Simulation summary

At the r2SCAN+U level, Tl$_{3}$Cd$_{2}$VF$_{9}$ [P$\bar{3}$m1] shows a 3d-projected electron count per V site in the occupied bands of 3.4, an occupied V 3d band center relative to the valence band maximum of -0.69 eV, a 2p-projected electron count per F site in the occupied bands of 5.7 and an occupied F 2p band center relative to the valence band maximum of -5.98 eV.